First-principles data

reaction AlCpCl* → Al(Cp)* + Cl* on Al-terminated θ-CuAl2(001) by r²SCAN+rVV10//rev-vdW-DF2 (remark: this method puts whole depositions too far uphill) -> energy change of the surface reaction, each species adsorbed on its own 0.19 eV
hydrogenated amorphous silicon nitride (SiN:H) with 20% H (modelled as Si44N62H26), reaction Si-N + HF → Si-F + H-N of one molecule with one Si-N bond, at one 1.8 Å bond picked as typical, with the attacked Si bonded to 4 N, and the leaving N to 3 Si at angles of 113° and 140° to the bond by r²SCAN+rVV10 (remark: not checked against measurements; the glass is a bond-switching model) -> pre-reactive complex energy relative to the separated reactants (free molecule and empty glass) -0.28 eV
As–Lu pair (neutral atoms, isolated), lowest-lying state found, classical elastic scattering, repulsive part of the interaction, vs. relative kinetic energy by scalar-relativistic PBE0 (remark: not checked against measurements) -> transport cross section at 100 eV 4.64 Å², transport cross section at 300 eV 2.96 Å², transport cross section at 1000 eV 1.67 Å², transport cross section at 3000 eV 0.936 Å²
the reaction CH2CH(CH2)O* → CH2CH(CH)O* + H* on Mo(321) by harmonic transition-state theory on optB88-vdW//rev-vdW-DF2 (remark: the same calculation in rev-vdW-DF2 missed its lab check on barriers) -> log10(k1/s⁻¹), forward step, T = 200 °C 4.1, log10(k1/s⁻¹), forward step, T = 300 °C 5.6, log10(k1/s⁻¹), forward step, T = 400 °C 6.6, log10 of the site-normalized backward rate constant in s⁻¹ at unit coverages, 300 °C 3.2